First-principles data

Task: estimate the rev-vdW-DF2//r2SCAN+rVV10 result for AlMe2Cl adsorbed on β-Si3N4(0001) with 6.0 F and 6.0 NH per nm² (associative (non-dissociative) adsorption at 0.67 nm⁻²) (remark: not checked against measurements).
Answer: energy of adsorption from one-half of an isolated [(CH3)2AlCl]2 molecule -0.11 eV

Q: What does r2SCAN+rVV10 give for the reaction O-H* + MoCl5 → O-MoCl4* + HCl at a full inhibitor layer of pinacolborane (bound by HBpin + H* → BC6H12O2* + H2; 2.8 per nm²), less one molecule per cell, on a-SiO2 with a surface OH coverage of 4.1 per nm² (lateral cell area: 1.45 nm²) (remark: not checked against measurements; one patch of a glass that a learned potential made; the slab has a lower form)?
A: The E_TS relative to the separated reactants is 0.29 eV, the activation barrier relative to the adsorbed state is 1.04 eV, the transition-state energy difference between the inhibited and uninhibited surfaces (inhibited − uninhibited, each at its best site) is 0.70 eV, the reaction energy from the separated reactants to the adsorbed products is -0.07 eV and the energy of the separated products relative to the separated reactants is 0.35 eV.

Q: What does DFT-PBEsol give for antipolar orthorhombic (Pbca) HfO2 with Ce on 6.25% of the cation sites (clamped to the polar phase's (111) plane at 0% biaxial strain, in its own lowest orientation, one quasi-random Hf30Ce2O64 cell) (remark: not checked against measurements)?
A: The min(a_pc, b_pc, c_pc) is 5.033 Å, the intermediate pseudocubic lattice constant is 5.070 Å and the longest pseudocubic lattice constant is 5.237 Å.

Q: What does LC-ωPBE-D3(BJ)/SMD//B3LYP-D4 with no outer waters give for [Al(H2O)6]³⁺(aq) + HO2⁻(aq) ⇌ [Al(HO2)(H2O)5]²⁺(aq) + H2O (ligand, in any protonation state: peroxide) (remark: the same calculation in ωB97M-V/SMD missed its lab check; the method's mean absolute error on like measurements is 8.8 log units)?
A: The log stability constant (log₁₀ K) at 25 °C is 18.3.

Task: estimate the ωB97M-V/C-PCM//B3LYP-D4 with no outer waters and a literature proton hydration energy result for the ionization of [Cu(C3H2O4)(H2O)3] in water to its conjugate base [Cu(C3H2O4)(OH)(H2O)2]⁻ and H⁺ (ligand, in any protonation state: malonate) (remark: the same calculation in ωB97M-V/SMD missed its lab check).
Answer: ionisation constant pKa at 25 °C 7.3

Q: What does optB88-vdW//rev-vdW-DF2 give for the reaction AlH2(Cp)* → AlH2* + (Cp)* on Al/Ir-terminated IrAl(110) (remark: the same calculation in rev-vdW-DF2 missed its lab check; a bond is so stretched that an adsorbate may be little more than its pieces; the barrier may be far too high, as the path may not begin at the reactant's lowest pose)?
A: The intrinsic activation energy of the surface step, from the adsorbed reactant is 1.49 eV.

Task: estimate the r2SCAN+rVV10//rev-vdW-DF2 result for the CHC* + O* → C2* + OH* step on the (211) surface of Rh (remark: not checked against measurements; the slab's lower magnetic state isn't used).
Answer: ΔE of reaction with adsorbates at infinite separation 0.19 eV

Task: estimate the PW6B95-D3(BJ)//ωB97X-D3(BJ) result for an intermediate minimum on the potential energy surface for the gas-phase ligand exchange RhCl3 + BH3 → RhHCl2 + BH2Cl (S = 0, new bonds formed and old bonds not yet broken) (remark: not checked against measurements; a ground state's spin is unsure).
Answer: enthalpy relative to the separated reactants at 298 K -137.2 kJ/mol